When the point defect Ge_N in β-trisilicon tetranitride (3-coordinate N site, mean N–Si bond length 1.74 Å, spin-only moments 1 μB (charge 0) and 0 μB (charge -1), charge 0 in a higher-lying local minimum) is calculated with HSE (remark: one charge is never the lowest (negative U); it has rearranged away from the named sites; other motions may carry the capture; the carrier changes its orbital on the way; one vibration describes it poorly; such barriers missed their lab check, and real ones can be far lower), the Marcus capture barrier (hole capture at charge -1) is 0.30 eV. We ran HISS on Sn on Ge's site next to a vacancy of Ge in diamond-cubic Ge in Fd-3m (net spin 1 μB at charge -1 and 0 μB at charge -2) (remark: it has rearranged away from the named sites; depends on the cell's size; such barriers missed their lab check, and real ones can be far lower) and found that its Marcus capture barrier (hole capture at charge -2) is 1.34 eV. When the point defect S_Si in 4H-carborundum (k configuration on the Si sublattice, M(q = +2) = 0 μ_B, M(q = +1) = 1 μ_B) is calculated with DD-r²SCAN (remark: the same atoms are lower as another defect; the carrier changes its orbital on the way; such barriers missed their lab check, and real ones can be far lower), the Marcus capture barrier (electron capture at charge +2) is 0.02 eV, the classical capture barrier from the configuration-coordinate curves (hole capture at charge +1) is 0.27 eV and the Marcus capture barrier (hole capture at charge +1) is 0.23 eV. We ran HISS on the point defect Asᵢ in c-elemental silicon (spin-polarized, total moment 1 μB at charge state 0 and 0 μB at charge state -1) (remark: other motions may carry the capture; one vibration describes it poorly; such barriers missed their lab check, and real ones can be far lower) and found that its Marcus capture barrier (electron capture at charge 0) is 0.11 eV and its Marcus capture barrier (hole capture at charge -1) is 1.36 eV.